Q: What does DFT (r2SCAN) give for the 193Ir Mössbauer effect in monoclinic Rb2KIrF6 (C2/m)?
A: The Ir IS vs. Ir metal is -3.06 mm/s.

Q: What does DFT (r2SCAN) give for the 193Ir Mössbauer effect in tetragonal ZrIr4Sn6 (I-42m)?
A: The Ir IS vs. Ir metal is -0.67 mm/s.

Task: estimate the DFT (r2SCAN) result for the 193Ir Mössbauer effect in orthorhombic KIrTeO6 (Imma).
Answer: Ir IS vs. Ir metal -0.09 mm/s

Q: What does DFT (r2SCAN) give for the 193Ir Mössbauer effect in monoclinic HgIr(PO4)2 (C2/m)?
A: The Ir IS vs. Ir metal is -1.61 mm/s.

Q: What does DFT (r2SCAN) give for the 193Ir Mössbauer effect in orthorhombic Hf2ZrIrN (Cmcm)?
A: The Ir IS vs. Ir metal is 1.97 mm/s.

Task: estimate the DFT (r2SCAN) result for the 193Ir Mössbauer spectrum of Rh9Ir2Cu (P4/mmm).
Answer: Ir IS vs. Ir metal 0.73 mm/s

Q: What does DFT (r2SCAN) give for the 193Ir Mössbauer spectrum of NbIrAuZn (P4mm)?
A: The Ir IS vs. Ir metal is 0.45 mm/s.

Q: What does DFT (r2SCAN) give for the 193Ir Mössbauer effect in tetragonal WIr (P4/mmm)?
A: The Ir IS vs. Ir metal is 0.77 mm/s.

Task: estimate the DFT (r2SCAN) result for the 193Ir Mössbauer effect in monoclinic Fe2Co3Ir2 (C2/m).
Answer: Ir IS vs. Ir metal 0.74 mm/s

Task: estimate the DFT (r2SCAN) result for the 193Ir Mössbauer effect in monoclinic FeIrS4 (P2_1/c).
Answer: Ir IS vs. Ir metal -0.51 mm/s

Task: estimate the DFT (r2SCAN) result for the 193Ir Mössbauer spectrum of RhIrCuGe (F-43m).
Answer: Ir IS vs. Ir metal -1.19 mm/s and Ir quadrupole splitting 0.00 mm/s

Q: What does DFT (r2SCAN) give for the 193Ir Mössbauer spectrum of Ir4Pt (I4/m)?
A: The Ir IS vs. Ir metal is -0.15 mm/s.

Q: What does DFT (r2SCAN) give for the 193Ir Mössbauer effect in orthorhombic Nb6WIr (Amm2)?
A: The Ir IS vs. Ir metal is 1.46 mm/s.

Task: estimate the DFT (r2SCAN) result for the 193Ir Mössbauer effect in hexagonal CrFeIr (P-6m2).
Answer: Ir IS vs. Ir metal 0.91 mm/s

Task: estimate the DFT (r2SCAN) result for the 193Ir Mössbauer effect in hexagonal Ir2Si3 (P6_3/mmc).
Answer: Ir IS vs. Ir metal 1.02 mm/s

Task: estimate the DFT (r2SCAN) result for the 193Ir Mössbauer spectrum of IrPt5 (C2/m).
Answer: Ir IS vs. Ir metal -0.53 mm/s

Task: estimate the DFT (r2SCAN) result for the 193Ir Mössbauer spectrum of La3Ir2Ga9 (Immm).
Answer: Ir IS vs. Ir metal -0.40 mm/s

Q: What does DFT (r2SCAN) give for the 193Ir Mössbauer effect in tetragonal CaRh2IrC (P4/mmm)?
A: The Ir IS vs. Ir metal is -0.22 mm/s.

Q: What does DFT (r2SCAN) give for the 193Ir Mössbauer effect in orthorhombic Ni14IrGa (Amm2)?
A: The Ir IS vs. Ir metal is 0.75 mm/s.

Task: estimate the DFT (r2SCAN) result for the 193Ir Mössbauer effect in monoclinic Y2NiIr (P2_1/m).
Answer: Ir IS vs. Ir metal 2.43 mm/s

Q: What does DFT (r2SCAN) give for the 193Ir Mössbauer spectrum of Ca2IrPdP2 (Pmc21)?
A: The Ir IS vs. Ir metal is 0.60 mm/s.

Q: What does DFT (r2SCAN) give for the 193Ir Mössbauer effect in hexagonal YIr3Cu2 (P6/mmm)?
A: The Ir IS vs. Ir metal is 0.93 mm/s.

Task: estimate the DFT (r2SCAN) result for the 193Ir Mössbauer spectrum of La6Ir2C (P21/c).
Answer: Ir IS vs. Ir metal 2.74 mm/s

Q: What does DFT (r2SCAN) give for the 193Ir Mössbauer effect in trigonal La6RhIr (P-31c)?
A: The Ir IS vs. Ir metal is 3.91 mm/s.

Q: What does DFT (r2SCAN) give for the 193Ir Mössbauer effect in monoclinic La2IrAg (P2_1/m)?
A: The Ir IS vs. Ir metal is 2.77 mm/s.

Task: estimate the DFT (r2SCAN) result for the 193Ir Mössbauer spectrum of V2IrSi2 (P4/mbm).
Answer: Ir IS vs. Ir metal 0.27 mm/s

Task: estimate the DFT (r2SCAN) result for the 193Ir Mössbauer effect in orthorhombic Ti3IrN (Imma).
Answer: Ir IS vs. Ir metal 1.99 mm/s

Task: estimate the DFT (r2SCAN) result for the 193Ir Mössbauer effect in orthorhombic PuNiIr (Imma).
Answer: Ir IS vs. Ir metal 1.49 mm/s

Q: What does DFT (r2SCAN) give for the 193Ir Mössbauer effect in tetragonal LaHfZrIr2 (I-4m2)?
A: The Ir IS vs. Ir metal is 2.57 mm/s.

Task: estimate the DFT (r2SCAN) result for the 193Ir Mössbauer effect in orthorhombic Sc2MgIr2 (Immm).
Answer: Ir IS vs. Ir metal 1.75 mm/s

Task: estimate the DFT (r2SCAN) result for the 193Ir Mössbauer effect in monoclinic Ba5IrAg2 (C2/c).
Answer: Ir IS vs. Ir metal 3.19 mm/s

Task: estimate the DFT (r2SCAN) result for the 193Ir Mössbauer effect in triclinic FeCo7Ir2 (P-1).
Answer: Ir IS vs. Ir metal 0.92 mm/s